Simulation summary

At the r2SCAN-D4//ωB97X-D3(BJ) level, the gas-phase dissociative ionization e⁻ + APTES → CH3CH2OSi(OCH2CH3)CH2CH2CH2NH2⁺ (rearranged) + OEt + 2 e⁻ (parent molecule: (3-aminopropyl)triethoxysilane) (remark: not checked against measurements; a structure keeps a stray imaginary mode) shows a thermochemical threshold at 0 K of 8.60 eV.
At the transition-state theory on optB88-vdW//r2SCAN+rVV10 level, the reaction [C6H5N]H* + MoO2Cl2 → [C6H5N]MoO2Cl* + HCl at a full inhibitor layer of aniline (bound by aniline → C6H6N* + ½ H2; 2.6 per nm²) on pristine Mo(110) (A = 1.54 nm², P = 10 Pa) (remark: not checked against measurements; the adsorbed precursor is ionized, so this holds only at about one per cell; with estimated vibrations) shows an Arrhenius activation energy of the surface reaction starting from the adsorbed state at 400 °C of 1.61 eV and a log10 of the surface reaction rate constant relative to the adsorbed state, k in s⁻¹, T = 400 °C of -0.6.
At the DD-RSH-CAM level, the point defect Pt(Ga) in β-gallium oxide (space group C2/m) (at the 4i position with 6 O nearest neighbours at 2.00 Å on average) (remark: a lower state may be missing; a further charge may be stable) shows a lower limit of the stable charge states of -1 e.
At the harmonic transition-state theory on rev-vdW-DF2 level, cleavage of SiF2N(CH3)2* into N(CH3)2* and SiF2* on δ-Ni2Si(100) terminated by Ni (axis convention b < a < c) (remark: this method missed its lab check on barriers; a lower minimum than the products' lies just after the saddle) shows a lg(k_rev/s⁻¹) at 300 °C, site-normalised, unit coverages of 8.0.
According to r²SCAN, P on O's site in α-quartz SiO2 (space group P3221) (net spin 1 μB at charge +2 and 2 μB at charge +1, in a metastable form at charge +2) (remark: it has rearranged away from the named sites; the spin is unsure; a lower electronic state was found; from an extrapolated curve; such values missed their lab check) has a Franck–Condon shift dFC in charge state +2, from the geometry of charge state +1 of 2.18 eV.
According to ωB97M-V//ωB97X-D3(BJ), the gas-phase dissociative electron attachment e⁻ + ZrCp(NH2) → Zr(NH2)⁻ + Cp (remark: not checked against measurements) has a thermochemical threshold at 0 K of 4.02 eV.
According to r2SCAN+rVV10, a 3-atom Mn cluster on a single sheet of h-BN (most stable isomer lying flat on the surface) has a d_min(Mn-Mn) in the cluster of 2.78 Å, a closest contact with a surface N atom of 3.09 Å, a total Bader charge of the cluster of 0.13 e, a net spin magnetisation of the cluster by Hirshfeld partitioning of 14.7 μ_B and an adhesion energy relative to the free cluster frozen in its supported geometry (positive = bound) of 0.59 eV.
At the scalar-relativistic CCSD(T) level, an isolated neutral Si–Pt atom pair (lowest-energy state found, zero impact parameter, as a function of c.m. collision energy) (remark: not checked against measurements) shows a r_min(E = 1000 eV) of 0.574 Å.
According to CCSD(T)//ωB97X-D3(BJ), the gas-phase dissociative ionization e⁻ + Sb(vinyl)3 → Sb(vinyl)2 + C2H3⁺ + 2 e⁻ (remark: not checked against measurements) has a thermochemical threshold at 0 K of 11.36 eV.
At the PBE0-D3(BJ) level, the gas-phase reaction Ta(NtBu)Cl3 → Ta(NtBu)Cl2 + Cl shows a bond dissociation enthalpy, ΔH_298 of 474.0 kJ/mol and a ΔS_rxn at 298 K and 1 bar of 160 J/(mol K).
According to HSE, O interstitial in low-density amorphous InGaZnO4 (4.75 g/cm³) (where the defect of charge 0 is a peroxide species, each O coordinated to Ga and Zn, the first at 1.91 and 2.03 Å, the second at 1.89 and 2.20 Å, respectively) (remark: a learned potential made the glass; not checked against measurements, and a related check on crystals missed; a single hole may be bound too weakly; one site in one model; a lower form of another sort isn't counted) has a (0/-1) charge transition level below the CBM of 0.51 eV, a (-1/-2) charge transition level below the CBM of 1.47 eV, a (0/-1) charge transition level above the VBM of 2.20 eV and a (-1/-2) charge transition level above the VBM of 1.24 eV.
At the LAK ΔSCF on r2SCAN geometries level, an O atom (neighbours In at 2.03 Å (which has 4 O), Zn at 2.13 Å (4 O), Zn at 2.13 Å (4 O), In at 2.44 Å (6 O); 2.6 Å from the defect) at an O vacancy holding one H (charge +1; as H on metal; the missing O was bonded to 3 In and 1 Zn; nearest metals Zn at 1.9 Å, In at 2.2 Å, In at 2.3 Å, In at 2.7 Å and Zn at 3.6 Å) in amorphous mixed oxide of indium, gallium and zinc in the atomic proportions 1:1:2 (remark: not checked against measurements; a learned potential made the glass; includes a lasting rearrangement of the glass; without the cell's charged background, about 0.2 eV higher per unit of positive charge) shows an O 1s core-level binding energy shift relative to the O average in the defect-free film of 0.27 eV.
According to optB86b-vdW on r2SCAN geometries, vacancy-mediated migration of Sn in orthorhombic nickel monosilicide (space group Pnma) (substitutional on the Si site, paired with a Si vacancy, b < a < c setting) (remark: not checked against measurements) has a vacancy–solute binding energy, positive for attraction of 0.32 eV.
At the r²SCAN level, a suspended (001)-oriented film, 0.78 nm in thickness, of tetragonal molybdenum disilicide (space group I4/mmm) (6 atomic layers, Si termination top and bottom, bulk-truncated d12(Si–Mo) = 1.29 Å, ordered N adatoms (9.7 nm⁻²) on the top face only) (remark: not checked against measurements) shows an adsorption energy per N atom relative to ½ N2 (negative = bound, no ZPE) of -0.60 eV.
At the r²SCAN level, erbium-doped Hf0.5Zr0.5O2, monoclinic P21/c polymorph, 6.25% cation-site substitution, 1.56% of O sites vacant as compensation (in-plane lattice fixed to the polar phase's (111) plane at +2% biaxial strain, most stable orientation of this phase, one Hf15Zr15Er2O63 special quasirandom structure) (remark: not checked against measurements) shows a shortest axis of the pseudocubic unit cell of 4.996 Å, a second-longest pseudocubic lattice parameter of 5.155 Å and a long-axis lattice parameter of the pseudocubic cell of 5.335 Å.
According to rev-vdW-DF2//PBE0-D3(BJ), the gas-phase reaction WO2Br2 → WO2Br + Br (remark: not checked against measurements) has a reaction enthalpy at 298 K of 393.1 kJ/mol.
At the HSE06 ΔSCF level, an O atom (bonded to 4 Al at 1.80 to 2.04 Å; 4.4 Å from the defect's centre; 4.1 Å into the amorphous Al2O3 from the interface) at an O vacancy (charge +2; 3.1 Å into the amorphous Al2O3 from the interface) in a stack of all-amorphous ZrO2-on-Al2O3 stack (remark: atoms' shifts narrowly missed their lab check; one small model of the interface; includes a wider rearrangement of the stack; atoms move off their sites; the defect has rebonded away from its first site; includes this model's interface dipole; not converged with the cell's size) shows an O 1s chemical shift from the average binding energy in the bulk-like region of the amorphous ZrO2 in the absence of the defect of 2.18 eV.
At the rev-vdW-DF2//r2SCAN+rVV10 level, the ligand transfer F* + HI → I* + HF, which hands I to a top Zr atom (originally bonded to 5 F and 3 O) on fluorinated m-ZrO2(-111) with 18.0 F/nm² (surface area of 1.33 nm² per cell) (remark: not checked against measurements; the starting site has a lower form; the surface is metastable, as it has a lower form) shows an E_ads of the reactant prior to reaction (more negative = stronger binding) of -0.29 eV, an overall reaction energy, separated reactants to separated products of 0.57 eV, an energy of the adsorbed products relative to the separated reactants, before desorption of 0.35 eV and an E_des of the gaseous product of 0.23 eV.
According to ωB97M-V//r2SCAN+rVV10, the reaction [C5H7O2]* + HfCp(OMe)3 → OMe* + [C5H7O2]Hf(C5H5)(OMe)2 (HfCp(OMe)3 = (cyclopentadienyl)trimethoxohafnium) at a full inhibitor layer of acetylacetone (enol) (bound by Hacac + NH2* → C5H7O2* + NH3; 3.4 per nm²), less one molecule per cell, on amorphous Si3N4 with 4.3 NH2 and 4.3 NH per nm² (1.16 nm² cell) (remark: not checked against measurements; its edge-sharing tetrahedra may be unusually reactive; one patch of a glass that a learned potential made; the slab has a lower form) has a reaction energy from the separated reactants to the adsorbed products of -1.84 eV and an overall reaction energy, separated reactants to separated products of -0.42 eV.
At the ωB97M-V/SMD//B3LYP-D4 level, the aqueous oxidation of the Ge-Ge bond of Ge(GeH3)3-GeH3 (a cluster model of germanium) by HO2⁻ (3 further explicit waters, etchant at 1 mol/L, multistep oxidation) (remark: this method missed its lab check; no saddle was found, so a constrained structure stands in for it) shows a free energy ΔG at 25 °C of the first activated complex, in which Ge-O forms as Ge-Ge breaks, taking the separated reactants as zero of 71.8 kJ/mol.
According to rev-vdW-DF2//r2SCAN+rVV10, AlMe3 adsorbed on GaAs(100)-(2×2), ending in As-S pairs (associative (non-dissociative) adsorption at 0.78 nm⁻²) (remark: not checked against measurements; at best metastable, as a reacted form is lower in r2SCAN+rVV10) has a ΔE_ads relative to ½ Al2(CH3)6(g) of -0.44 eV.
According to r2SCAN+rVV10, the reaction Mn(CH3)* + Cl* → Mn vacancy + MnCl(CH3)(g) at a top Mn atom (originally bonded to 5 Cl) on MnCl2 (10-14) surface (surface area of 1.58 nm² per cell) (remark: not checked against measurements) has a ΔE_des of the etch product of 2.20 eV.
According to ωB97M-V/SMD//B3LYP-D4 with no outer waters, aqueous [GaF5]²⁻ (trigonal bipyramidal, singlet) has an IAO charge on Ga of 1.45 e and an average intrinsic atomic orbital (IAO) charge per F ligand of -0.69 e.
At the optB88-vdW//rev-vdW-DF2 level, the conversion of Ta(NH2)Br* to Ta(HBr)(NH)* on N-terminated ε-TaN(10-11) (remark: this method puts whole depositions too far uphill) shows a reaction energy relative to isolated adsorbed species, without coadsorbate interactions of 2.10 eV.